First-principles data

[DFT (r2SCAN)] Rb2TiF5 (P4/mmm, No. 123), tin-on-titanium substitution, 1 out of 4: ΔE_sub = 4.83 eV